Formula  Symmetry  Case  Method  Remark  Result
amorphous 5:1:6 indium-gallium-zinc oxide  -  Zn atom (bonded to 4 O; 3.48 Å from the defect) at an O vacancy holding two H (charge 0; as one H on metal and a hydroxyl; the missing O was bonded to 2 In and 1 Ga; nearest metals Ga at 1.9 Å, In at 2.3 Å, In at 2.5 Å, Zn at 3.2 Å and Zn at 3.8 Å)  HSE06 on r2SCAN geometries  such values missed their lab check; a learned potential made the glass; it may ionize in a larger cell  electric quadrupole interaction constant C_Q(⁶⁷Zn) 22.5 MHz
hydroxylated bixbyite Y2O3(111), with 3.1 bridging OH per nm²  -  reaction O-H* + O-Y(C5H5)2* → (O)2Y(C5H5)* + CpH (later ligand exchange; following O-H* + YCp3 → O-Y(C5H5)2* + CpH; the grafted Y is bonded to one O and one OH of the surface), 1.94 nm² cell  transition-state theory on RPBE//r2SCAN+rVV10  r2SCAN+rVV10 missed its lab check on barriers  log10 of the rate constant in s⁻¹ at 100 °C -7.4; log10 of the rate constant in s⁻¹ at 200 °C -3.1; log10 of the rate constant in s⁻¹ at 300 °C -0.3; log10 of the rate constant in s⁻¹ at 400 °C 1.6
the gas-phase oxidative addition PtCl2(CO) + HF → PtHCl2F(CO)  -  -  ωB97X-D3(BJ)  a species has a lower, rearranged form  Hirshfeld charge on Pt in the product 0.56 e
HfSiO4  I41/amd  F on O's site next to a vacancy of Hf, charge -1, C1 symmetry, local vibrational mode: the 2nd highest of 3 found about its light atoms, mainly a stretch of Si-O, in a phonon gap  r²SCAN  -  KE(defect O)/KE(mode) 0.60; kinetic energy distribution (KED) fraction for one silicon atom 1.71 Å from the defect's oxygen 0.26; squared amplitude of the normalized mass-weighted eigenvector on one O atom at a distance of 1.49 Å from the defect O 0.06; tilt of the defect O atom's oscillation direction away from the c-axis 56 deg
niobium (110) surface, bare before adsorption, with 4.3 × 10¹⁴ O atoms/cm² adsorbed  -  0.92 nm² cell  r2SCAN+rVV10  from a provisional projection  mean ICOHP for O-Nb pairs where the added O binds to 3 Nb -4.42 eV; average covalent bond order ICOBI between O and Nb for newly added O bonded to 3 Nb 0.59
beta-gallium sesquioxide  C2/m, monoclinic  Ge-on-Ga substitution neighboring a N-on-O substitution (GeGa–NO), charge +1, spin 1/2, on the Ga site with 4 O at a mean 1.84 Å and the O site with 3 Ga at a mean 1.87 Å, about C1 symmetry, nucleus: Ga with 3 O at 1.83 to 1.86 Å and 1 N at 1.91 Å, 1.91 Å from the atom with the most spin  r2SCAN on HSE06 geometries  the isotropic part lacks core polarization; in a test radical the isotropic part was over 25% off the all-electron value  isotropic hf interaction constant a of ⁶⁹Ga -107 MHz; Ga-69 dipolar hyperfine constant A_dip (A∥ = A_iso + 2A_dip) 2.39 MHz
Co substituting for one Ru atom at a depth of 0.3 Å in Ru(10-11)  -  -  rev-vdW-DF2  -  perpendicular height of cobalt measured from the outermost atoms of the clean surface -0.40 Å; Co displacement from the ideal lattice site 0.10 Å; distance from the cobalt atom to its nearest ruthenium neighbor 2.56 Å; net Bader charge of Co 0.07 e; Δm_tot of the slab 0.9 Bohr magnetons; maximum atomic displacement d_max in the host 0.05 Å
Ge(001)-(2×1) with no spectator adsorbates around the reaction site  -  reaction Si2H5* → SiH2* + SiH3* (decomposition of an adsorbed fragment; the group's SiH3 moves to a surface Ge atom that is bonded to its site, and its Si atom bonds to a surface Ge atom that is bonded to its site) at neighbouring atoms of two dimers in one row (Ge-Si2H5 and Ge-H), 2.56 nm² cell  rev-vdW-DF2//r2SCAN+rVV10  not checked against measurements; a state with two lone dangling bonds may have a lower, spin-polarized form  ΔE_rxn 0.05 eV
titanium diboride  P6/mmm, hexagonal  Cd diffusion via vacancies, on Ti's site, paired with a vacancy of Ti, rich limits set by the pure elements or spontaneous vacancies, ignoring other compounds  RPBE on r2SCAN geometries  the same calculation in r2SCAN missed its lab check; may not be converged with the cell's size; diffusion in real samples may be far faster  Ti-rich activation energy for diffusion via equilibrium vacancies 10.03 eV; B-rich activation energy for diffusion via equilibrium vacancies 6.92 eV
zirconium(III) nitride  Fm-3m, cubic  Ir diffusion via vacancies, on Zr's site, paired with a vacancy of Zr  r²SCAN  this method missed its lab check  extrinsic diffusion activation energy (fixed vacancy concentration) 2.52 eV
subsurface Cl_i beneath Al/Co-terminated CoAl(110)  -  1.5 Cl atoms/nm², most stable site 2.15 to 4.3 Å deep  rev-vdW-DF2  magnetic, but relaxed without spin  wavenumber ν̃ of the lowest of three localised chlorine vibrations in a static lattice 182 cm⁻¹; Cl vib. freq. (fixed host, 2nd highest of 3 modes) 339 cm⁻¹; highest of three vibrational eigenfrequencies with only the Cl atom free to move 428 cm⁻¹
m-hafnium(IV) oxide  -  Nb-on-Hf substitution neighboring a Si-on-Hf substitution (NbHf–SiHf), charge -2, spin 1/2, about C1 symmetry, nucleus: O with 3 Hf at 2.07 to 2.13 Å, 3.94 Å from the atom with the most spin  r2SCAN on HSE06 geometries  may be spin-contaminated  ¹⁷O C_Q 0.93 MHz; site spin magnetisation (Voronoi-cell integration) -0.046 electrons
amorphous 2:3:1 indium-gallium-zinc oxide  -  O atom (bonded to 1 In, 2 Ga and 1 Zn; 3.13 Å from the defect) at an O vacancy holding one H (charge +1; as H on metal; the missing O was bonded to 1 In and 2 Ga; nearest metals Ga at 1.6 Å, In at 2.5 Å, Ga at 2.8 Å, Ga at 2.8 Å and In at 3.2 Å)  LAK on r2SCAN geometries  such values missed their lab check; a learned potential made the glass; includes a lasting rearrangement of the glass  ¹⁷O quadrupole coupling C_Q (eQV_zz/h) 2.71 MHz
fluorinated wurtzite ZnO(10-10) with 11.9 F per nm²  -  surface Zn atom (bonded to 2 O and 2 F, and to F of the adsorbate; 2.7 Å below the adsorbate-free surface's top heavy atom) beside reacted XeF2 (split into FXe (on O) and F (on Zn)), coverage 0.75 per nm²  HSE06 ΔSCF on r2SCAN+rVV10 geometries  its lab check passed, but had no case like this; the surface is metastable, as it has a lower form; other products may be lower  Zn 2p3/2 core-level shift with respect to the substrate line 0.72 eV
Li atom inserted into amorphous Ta50N32O18  -  relaxed from the largest voids, mean over sites  PBEsol on r2SCAN geometries  not checked against measurements; a learned potential made the glass; the glass settled further at some sites  E_sol vs. bulk Li -1.36 eV
interstitial hydrogen near the interface between Al2O3 and Si(001)  -  7.9 Å into the Si from interface 2, the lower (001) face of Si against Al2O3, bonded to 2 Si at charge +1, bonded to 1 Si at charge -1  HSE06  one site in one model; its depth differs with its charge  shortest interatomic distance from the H atom to a bonded neighbour, Si, charge state +1 1.594 Å; intrinsic atomic orbital charge, H atom, q = +1 -0.13 e